Simulation summary

compound & space group & method & result \\
\hline
MgY3O & Pm-3m & MACE-MPA-0 (machine-learned potential) & GH 41.85 GPa; VRH Young's modulus 105.4 GPa; elastic stiffness constant C11 112.3 GPa; elastic stiffness constant C12 52.99 GPa; elastic stiffness constant C44 52.69 GPa; maximum zone-centre vibrational frequency of the computational cell 327.6 cm-1 \\
BaO6PdTe2 & C2/c, monoclinic & MACE-MPA-0 (machine-learned potential) & GH 17.63 GPa; VRH Young's modulus 46.70 GPa; Hill-averaged Poisson ratio 0.325; longitudinal sound velocity vl (polycrystalline) 3.596 km s⁻¹; transverse wave speed cT in a polycrystalline solid 1.833 km s⁻¹; θD^el 229.8 K \\
LiO4RbW & I-4, tetragonal & PET-OMAD-S (machine-learned potential) & GH 11.00 GPa; VRH Young's modulus 27.85 GPa; elastic stiffness constant C11 48.69 GPa; elastic stiffness constant C12 13.49 GPa; elastic stiffness constant C13 12.40 GPa; elastic stiffness constant C33 20.63 GPa \\
ordered In0.8Al0.2As & I-4m2, tetragonal & PET-OMat-S (machine-learned potential) & GH 27.69 GPa; VRH Young's modulus 70.46 GPa; elastic stiffness constant C11 93.73 GPa; elastic stiffness constant C12 21.53 GPa; elastic stiffness constant C13 39.51 GPa; elastic stiffness constant C33 75.32 GPa \\
Al5AsNP3 & Imm2, orthorhombic & PBEsol & GH 48.43 GPa; VRH Young's modulus 124.2 GPa; Hill-averaged Poisson ratio 0.282; HV (empirical estimate) 7.314 GPa; longitudinal sound velocity vl (polycrystalline) 7.456 km s⁻¹ \\
PbZn3Se2Te2 & Amm2 & PET-MAD-S 1.6 (machine-learned potential) & GH 19.95 GPa; VRH Young's modulus 51.70 GPa; Hill-averaged Poisson ratio 0.295; longitudinal sound velocity vl (polycrystalline) 3.381 km s⁻¹; transverse wave speed cT in a polycrystalline solid 1.821 km s⁻¹; θD^el 198.9 K \\
Hf2MgZr & P4mm, tetragonal & PET-MAD-S 1.6 (machine-learned potential) & GH 21.52 GPa; VRH Young's modulus 57.99 GPa; elastic stiffness constant C11 115.7 GPa; elastic stiffness constant C12 15.05 GPa; elastic stiffness constant C13 56.58 GPa; elastic stiffness constant C33 83.56 GPa \\
TaVCrRu & P4mm & MACE-MPA-0 (machine-learned potential) & GH 106.9 GPa; VRH Young's modulus 281.1 GPa; elastic stiffness constant C11 441.0 GPa; elastic stiffness constant C12 155.4 GPa; elastic stiffness constant C13 163.9 GPa; elastic stiffness constant C33 420.2 GPa \\
AsMgPd2 & Fm-3m, cubic & PET-OMAD-S (machine-learned potential) & GH 16.26 GPa; VRH Young's modulus 46.69 GPa; elastic stiffness constant C11 124.1 GPa; elastic stiffness constant C12 120.9 GPa; elastic stiffness constant C44 46.70 GPa; Hill-averaged Poisson ratio 0.436 \\
CoKTe2 & R3m, rhombohedral & PBEsol & GH 25.48 GPa; VRH Young's modulus 64.50 GPa; elastic stiffness constant C11 98.54 GPa; elastic stiffness constant C12 34.80 GPa; elastic stiffness constant C13 23.96 GPa; elastic stiffness constant C33 63.46 GPa \\
CdCs2La2S6Zn & Amm2, orthorhombic & PBEsol & GH 10.76 GPa; VRH Young's modulus 28.28 GPa; Hill-averaged Poisson ratio 0.314; longitudinal sound velocity vl (polycrystalline) 3.040 km s⁻¹; transverse wave speed cT in a polycrystalline solid 1.583 km s⁻¹ \\
ordered Al2Se0.5S2.5 & Cm, monoclinic & PET-MAD-S 1.6+D3(BJ) (machine-learned potential) & GH 26.10 GPa; VRH Young's modulus 66.07 GPa; maximum zone-centre vibrational frequency of the computational cell 528.3 cm-1; mixing enthalpy with respect to P3m1 Al2Se3 and P3m1 Al2S3 3.627 meV per atom; Hill-averaged Poisson ratio 0.266 \\
BaCa5O18Sr2Ta4 & P-6, hexagonal & PBEsol & GH 45.67 GPa; VRH Young's modulus 118.5 GPa; maximum zone-centre vibrational frequency of the computational cell 793.5 cm-1; Hill-averaged Poisson ratio 0.297; longitudinal sound velocity vl (polycrystalline) 5.265 km s⁻¹; transverse wave speed cT in a polycrystalline solid 2.830 km s⁻¹ \\
Rb2LiInBr2Cl4 & P-1 & PBEsol & GH 6.12 GPa; VRH Young's modulus 15.68 GPa; Hill-averaged Poisson ratio 0.281; longitudinal sound velocity vl (polycrystalline) 2.404 km s⁻¹; transverse wave speed cT in a polycrystalline solid 1.327 km s⁻¹ \\
B2CdO3S3Zr & P1, triclinic & MACE-MPA-0 (machine-learned potential) & GH 18.30 GPa; VRH Young's modulus 46.58 GPa; Hill-averaged Poisson ratio 0.273; longitudinal sound velocity vl (polycrystalline) 4.086 km s⁻¹; transverse wave speed cT in a polycrystalline solid 2.283 km s⁻¹; θD^el 291.6 K \\
Al5GaN5Sb & R3, rhombohedral & PET-OMAD-S (machine-learned potential) & GH 73.01 GPa; VRH Young's modulus 186.4 GPa; elastic stiffness constant C11 255.5 GPa; elastic stiffness constant C12 99.94 GPa; elastic stiffness constant C13 71.47 GPa; elastic stiffness constant C33 258.0 GPa \\
N3NbWZr & P-3m1, trigonal & SevenNet-l3i5 (machine-learned potential) & GH 95.62 GPa; VRH Young's modulus 258.3 GPa; elastic stiffness constant C11 407.5 GPa; elastic stiffness constant C12 222.3 GPa; elastic stiffness constant C13 218.8 GPa; elastic stiffness constant C33 462.1 GPa \\
Ca3F3N & P21/m, monoclinic & PET-MAD-S 1.6 (machine-learned potential) & GH 41.76 GPa; VRH Young's modulus 104.0 GPa; Hill-averaged Poisson ratio 0.246; longitudinal sound velocity vl (polycrystalline) 6.445 km s⁻¹; transverse wave speed cT in a polycrystalline solid 3.742 km s⁻¹; θD^el 498.9 K \\
F6HSiTl & P1, triclinic & PBEsol & GH 3.80 GPa; VRH Young's modulus 10.27 GPa; Hill-averaged Poisson ratio 0.351; longitudinal sound velocity vl (polycrystalline) 2.056 km s⁻¹; transverse wave speed cT in a polycrystalline solid 0.986 km s⁻¹ \\
Pb4S2SnTe3 & Cm, monoclinic & r2SCAN & GH 18.59 GPa; VRH Young's modulus 46.80 GPa; Hill-averaged Poisson ratio 0.259; longitudinal sound velocity vl (polycrystalline) 2.784 km s⁻¹; transverse wave speed cT in a polycrystalline solid 1.588 km s⁻¹ \\
BeCdTe4Zn2 & P-42m, tetragonal & PET-OMat-S (machine-learned potential) & GH 21.39 GPa; VRH Young's modulus 55.22 GPa; elastic stiffness constant C11 63.67 GPa; elastic stiffness constant C12 34.73 GPa; elastic stiffness constant C13 34.38 GPa; elastic stiffness constant C33 61.71 GPa \\
SeSn6Te5 & C2/m, monoclinic & PET-OMAD-S (machine-learned potential) & GH 21.43 GPa; VRH Young's modulus 55.79 GPa; Hill-averaged Poisson ratio 0.302; longitudinal sound velocity vl (polycrystalline) 3.393 km s⁻¹; transverse wave speed cT in a polycrystalline solid 1.808 km s⁻¹; θD^el 193.2 K \\
CoIn2Ni2 & P3m1, trigonal & PET-OMat-S (machine-learned potential) & GH 26.78 GPa; VRH Young's modulus 74.08 GPa; elastic stiffness constant C11 154.1 GPa; elastic stiffness constant C12 108.4 GPa; elastic stiffness constant C13 70.79 GPa; elastic stiffness constant C33 150.0 GPa \\
ordered Hf0.75Ti0.25C & Pmmm, orthorhombic & PET-OMat-S (machine-learned potential) & GH 162.0 GPa; VRH Young's modulus 394.2 GPa; Hill-averaged Poisson ratio 0.217; longitudinal sound velocity vl (polycrystalline) 6.404 km s⁻¹; transverse wave speed cT in a polycrystalline solid 3.850 km s⁻¹; θD^el 553.9 K \\